First-principles data

Q: What does DFT-HSE06 give for ordered Al1.5Ga0.5YN3 (P-6m2)?
A: The calculated band gap is 2.0 eV.

Q: What does DFT-PBEsol give for TiCu3 (P4/mmm)?
A: The density of states within about 0.4 eV of the Fermi level is 1.361 states/eV per atom, the spin polarisation near the Fermi level is 12.04 %, the shear modulus (Hill average) is 33.93 GPa, the Young's modulus (Hill average) is 94.52 GPa, the elastic constant C11 is 161.9 GPa and the elastic constant C12 is 138.8 GPa.